Si(SiH3)F2-H + OH⁻ + N(CH3)4⁺ (aq), Si-H bond cleavage (Si cluster), associative route in 1 M pre-associated etchant with 3 extra explicit solvent waters | ωB97M-V/SMD//B3LYP-D4 (remark: this method missed its lab check) | Gibbs energy of the reactant complex relative to the separated reactants (25 °C): 27.0 kJ/mol | Gibbs energy of the first intermediate relative to the separated reactants (adduct, 25 °C): -63.9 kJ/mol | Gibbs energy of the second intermediate relative to the separated reactants (with the bond broken and a new group on the center, 25 °C): 2.1 kJ/mol | Gibbs energy of the product complex relative to the separated reactants (25 °C): -149.9 kJ/mol
aqueous cleavage of the In-O bond of In(OH)2(H2O)-OGa(OH)2(H2O) (a cluster model of an oxide of In, Ga, Zn or Sn, such as IGZO or ITO) by F⁻, 3 additional explicit waters, etchant concentration 1 mol/L, via initial coordination of the entering group to the metal | ωB97M-V/C-PCM//B3LYP-D4 (remark: this method missed its lab check; includes the metal's uptake of water; the metal may hold too few waters; forms with a further bridge, which can be much lower, were left out) | Gibbs energy of the reactant complex relative to the separated reactants (25 °C): -65.9 kJ/mol | Gibbs energy of the first transition state relative to the separated reactants (In-F forms, 25 °C): -32.4 kJ/mol | Gibbs energy of the product complex relative to the separated reactants (25 °C): -58.2 kJ/mol
HO2⁻ oxidation of the Si-Si bond in SiH3-SiH3, a cluster model of silicon, in water, additional explicit waters: none, etchant: 1 mol/L, oxidation mechanism: stepwise | PBE0-D3(BJ)/SMD//B3LYP-D4 (remark: this method missed its lab check; with so few waters the separated reactants lie too high, so the etchant seems too reactive) | Gibbs energy of the reactant complex relative to the separated reactants (25 °C): 23.4 kJ/mol | Gibbs energy of the first transition state relative to the separated reactants (Si-O forms, 25 °C): 31.5 kJ/mol | Gibbs energy of the first intermediate relative to the separated reactants (with the bond whole, 25 °C): -9.8 kJ/mol | Gibbs energy of the second transition state relative to the separated reactants (Si-O forms and Si-O breaks, 25 °C): 22.0 kJ/mol | Gibbs energy of the second intermediate relative to the separated reactants (adduct, 25 °C): -10.3 kJ/mol | Gibbs energy of the third transition state relative to the separated reactants (Si-O forms, Si-Si breaks and O-O breaks, 25 °C): 5.2 kJ/mol
Ge–Ge bond-breaking reaction of N(CH3)4⁺/OH⁻ with GeH(GeH3)2-GeH3, a cluster model for germanium, in water, microsolvated by 3 additional H2O, c(preassociated etchant) = 1 mol/L, direct path without an adduct | ωB97M-V/SMD//B3LYP-D4 (remark: this method missed its lab check) | Gibbs energy of the reactant complex relative to the separated reactants (25 °C): 25.7 kJ/mol | Gibbs energy of the intermediate relative to the separated reactants (with the bond broken and a new group on the center, 25 °C): 76.0 kJ/mol | Gibbs energy of the second transition state relative to the separated reactants (H transfer, 25 °C): 103.8 kJ/mol | Gibbs energy of the product complex relative to the separated reactants (25 °C): 40.0 kJ/mol